Simulation summary

InAl<sub>5</sub>AsSb<sub>5</sub> (P3m1) was studied in DFT (r2SCAN), where its electron effective mass equals 0.11 mₑ.
ZrNbC2 (P-6m2) (at 5 GPa) was studied in TPSS, where its calculated E<sub>gap</sub> equals 0.00 eV.
ordered Mg<sub>0.5</sub>Cd<sub>0.5</sub>S (P3m1) (-1% biaxial strain parallel to (10-10)) was studied in DFT (r2SCAN), where its average volume per atom equals 23.8 A^3/atom.
Within HSE06@PBE, a two-dimensional structure of Sb<sub>2</sub>S<sub>3</sub> (+1.6% uniaxial strain along the shortest lattice vector) is found to have a calculated direct gap E<sub>g</sub>,dir of 2.060 eV.
Within rSCAN, B<sub>5</sub>AlN<sub>4</sub>P<sub>2</sub> (R3) (+1% biaxial strain parallel to (0001)) is found to have an electron effective mass of 0.73 mₑ.
Sr<sub>4</sub>Al<sub>5</sub>Si (Amm2) was studied in DFT (r2SCAN) (remark: doubtful: two programs disagree under PBEsol), where its unit-cell parameter b equals 4.800 Å, its unit-cell edge length c equals 27.76 Å and its mean distance between the silicon site and the 3 closest atoms equals 2.526 Å.
Within DFT (LDA), TiHfCN (P4/mmm) is found to have an average volume per atom of 10.6 A^3/atom.
Within DFT (PBEsol), La<sub>4</sub>PdPt<sub>3</sub>Si<sub>4</sub> (C2) ((001) biaxial strain, ε<sub>∥</sub> = +2%, ε<sub>⊥</sub> = 0) is found to have a density of electronic states g(E) within roughly 0.4 eV on either side of the Fermi level of 0.684 states/eV per atom, an energy relative to the unstrained structure of 13.38 meV per atom and an average in-plane stress (tensile positive) of 4.808 GPa.